{"compound": "PdAuAl4", "space_group": "P4/mmm", "system": "(101) surface, 10.3 Å film", "method": "r²SCAN+D3(BJ)-ATM+SOC", "electronic density of states near the Fermi level (within about 0.2 eV) [states/eV per atom]": 0.346}
{"compound": "tetragonal iron trigallide", "space_group": "P42/mnm", "system": "Li substituting for Ga (3-fold site), substitution level 1/24", "method": "N12", "total magnetization of the cell [μB]": 1.976, "maximum local spin moment [μB]": 0.959}
{"compound": "tetragonal Ac3O4I", "space_group": "P4/mmm", "system": "Se substituting for I, substitution level 1/4", "method": "HSE12", "theoretical largest Eg near the Fermi energy [eV]": 3.548, "theoretical HOMO-LUMO energy gap ΔEHL [eV]": 0.000, "total magnetization of the cell [μB]": 1, "maximum local spin moment [μB]": 0.794}
{"compound": "orthorhombic ordered Sn0.25Ge0.625Si0.125", "space_group": "Pmm2", "system": "Sb substituting for Si, substitution level 1/4", "method": "HSE", "theoretical HOMO-LUMO energy gap ΔEHL [eV]": 0.000}
{"compound": "orthorhombic Ca6IrAg5", "space_group": "Cmmm", "method": "GGA-PBEsol", "remark": "without LO-TO splitting", "maximum zone-center phonon frequency (no LO-TO splitting) [1/cm]": 209}
{"compound": "orthorhombic MnZn2N3(100) surface", "space_group": "Cmc21", "system": "film 9.4 angstroms in thickness", "method": "HSE", "remark": "not the ground state", "ionization potential (IP) [eV]": 5.38}
{"compound": "HfGe", "space_group": "Fm-3m", "system": "(001) surface, 10.7 Å film", "method": "HSE", "remark": "doubtful: it includes the strain energy of another functional's geometry", "γ_surf [J m⁻²]": 0.99}
{"compound": "Sc4Ru2ZnGa", "space_group": "R-3m", "system": "Ag substituting for Zn, 1 in 4", "method": "r²SCAN+D3(BJ)-ATM", "energy of substitution [eV]": 0.38}
{"compound": "monoclinic VMoSb4", "space_group": "Cm", "system": "W substituting for Mo, substitution level 1/6", "method": "GGA-PBEsol", "electronic density of states near the Fermi level (within about 0.4 eV) [states/eV per atom]": 0.523}
{"compound": "Mg2In3GaO8", "space_group": "R-3m", "system": "neutral Ga-on-In antisite, 56-atom cell, from the pure elements", "method": "PET-OMat-S (machine-learned potential)", "E_form [eV]": -0.72}
{"compound": "tetragonal YRuSi(100) surface", "space_group": "P4/nmm", "system": "film 18.7 angstroms in thickness", "method": "HSE", "E_vac − EF [eV]": 3.69}
{"compound": "rhombohedral GeSi8C", "space_group": "R3m", "system": "Pb substituting for Si (site 1 of 8), substitution level 1/32", "method": "DFT-LDA", "electronic density of states near the Fermi level (within about 0.4 eV) [states/eV per atom]": 0.107}
{"compound": "L12 titanium trialuminide", "system": "Sn substituting for Ti, substitution level 1/8", "method": "GGA-PBEsol", "electronic density of states near the Fermi level (within about 0.4 eV) [states/eV per atom]": 0.566}
{"compound": "trigonal WMo3S2Te6", "space_group": "P3m1", "system": "Sb substituting for Te (site 5 of 6), substitution level 1/18", "method": "MS1", "remark": "doubtful: it includes the strain energy of another functional's geometry", "energy of substitution [eV]": 0.85}
{"compound": "rhombohedral Sc4Ir3Ag", "space_group": "R-3m", "system": "neutral antisite Ir on the Ag sublattice, supercell size: 32 atoms, reference: pure elements", "method": "PET-MAD-S 1.6 (machine-learned potential)", "E_form [eV]": -1.61}
{"compound": "CaCu3S3", "space_group": "R-3", "system": "Ba substituting for Ca, 1 in 8", "method": "r²SCAN", "unit cell dimension a [Å]": 6.618, "c [Å]": 20.20, "avg. dopant–NN distance (6 neighbors) [Å]": 3.002, "relative variation of the volume per atom [%]": 2.042}
{"compound": "BaPd2Ge", "space_group": "P63/mmc", "system": "neutral Pd vacancy, 32-atom cell", "method": "mBEEF", "electronic density of states near the Fermi level (within about 0.4 eV) [states/eV per atom]": 0.535}
{"compound": "Y2Au2Bi", "space_group": "P4/mbm", "method": "PET-OMat-S (machine-learned potential)", "formation energy from the elements [eV atom⁻¹]": -0.83}
{"compound": "monoclinic InSbS", "space_group": "C2/m", "system": "sheet, 1-layer-thick film", "method": "rVV10", "formation energy from the elements [eV atom⁻¹]": -0.25}
{"compound": "trigonal SrMg2As2(11-20) surface", "space_group": "P-3m1", "system": "film 17.6 angstroms in thickness", "method": "HISS", "ionization potential (IP) [eV]": 4.82}
{"compound": "TaCuZn2", "system": "(110) film, thickness ~8 Å, Au replacing the outermost Cu atoms", "method": "LDA (VWN)", "theoretical bandgap energy [eV]": 0.00}
{"compound": "tetragonal MgZrPd2", "space_group": "P4/mmm", "system": "neutral antisite Pd on the Mg sublattice, supercell size: 32 atoms, reference: pure elements", "method": "GGA-PBEsol", "E_form [eV]": 0.36}
{"compound": "monoclinic Hf5C4N", "space_group": "C2/m", "system": "neutral antisite N on the C sublattice (site 2 of 2), supercell size: 30 atoms, reference: pure elements", "method": "SevenNet-l3i5 (machine-learned potential)", "E_form [eV]": -1.85}
{"compound": "tetragonal FeCoRu2Ga4", "space_group": "I4mm", "method": "r²SCAN+rVV10", "remark": "doubtful: it includes the strain energy of another functional's geometry", "formation energy from the elements [eV atom⁻¹]": -0.21}
{"compound": "tetragonal Ca5PdAu4", "space_group": "P4/mmm", "method": "r²SCAN", "formation energy from the elements [eV atom⁻¹]": -0.79}
{"compound": "hexagonal LuCuIn(10-10) surface", "space_group": "P-62m", "system": "film 6.3 angstroms in thickness", "method": "HSE", "electronic density of states near the Fermi level (within about 0.2 eV) [states/eV per atom]": 0.677}
{"compound": "Ti2AlC MAX phase", "space_group": "P63/mmc", "system": "Li substituting for Al, substitution level 1/8", "method": "r²SCAN+rVV10", "electronic density of states near the Fermi level (within about 0.4 eV) [states/eV per atom]": 0.465}
{"compound": "Bi2Se2Te", "system": "S substituting for Se (3-fold site) in a sheet, S doping level: 25%", "method": "r²SCAN+D4", "remark": "doubtful", "electron affinity (EA) [eV]": 4.37}
{"compound": "trigonal Ta2Sn3Se10", "space_group": "P-3m1", "method": "MS-B86bl", "electronic density of states near the Fermi level (within about 0.4 eV) [states/eV per atom]": 0.272}
{"compound": "cubic CoPtZn2(110) surface", "space_group": "Fm-3m", "system": "film 6.2 angstroms in thickness", "method": "HSE03", "E_vac − EF [eV]": 4.66}
{"compound": "triclinic CuGaCl2I2", "space_group": "P1", "system": "neutral I vacancy defect (site 2 of 2), 36-atom supercell", "method": "r²SCAN", "total magnetization of the cell [μB]": 1, "maximum local spin moment [μB]": 0.242}
{"compound": "monoclinic Ba2MgBi2", "space_group": "C2/c", "system": "Au substituting for Mg, substitution level 1/6", "method": "SevenNet-l3i5 (machine-learned potential)", "energy of substitution [eV]": 0.32}